DFT results

formula	symmetry	case	method	result	experimental value
tetragonal Cr1 Cu1 Te2	P4̄m2	uniaxially strained by -1% along [100]	PBEsol	V/N 26.0 Å3/atom	-
monoclinic ordered Si₀.₅Sn₀.₅	C2/c	-1% isotropic strain within the (001) plane	HSE06	computed electronic band gap 0.92 eV	-
cubic zirconium dioxide	-	-	rigid-ion Morse (force field)	frequency of the lowest Γ-point optical mode (negative values denote imaginary frequencies) 435.8 cm^-1	-
orthorhombic Ge2 Hf1 O16 Si1 Sn4	Fmmm	-	r2SCAN	direction-averaged hole mass mh (harmonic mean) 1.884 m₀	-
B2 MgAu	-	-	PBE	average DOS within approximately ±0.2 eV of the Fermi level 0.280 states/eV per atom; mean Fermi speed 12.98 10⁵ m/s	-
rock-salt AlSb	Fm-3m	-	HSE06	computed electronic band gap 0.00 eV	AlSb (zincblende, F-43m): band gap 1.58 eV (300 K)
trigonal Cd3 Se1 Te2	P3m1	uniaxially strained by -2.4% along [0001]	HSE06@PBE	computed smallest valence-to-conduction band gap at the same k-point 1.132 eV	-
tetragonal Ni1 Ru2 Si6	I4/mmm	-	PBEsol	heat of formation -0.39 eV per atom	-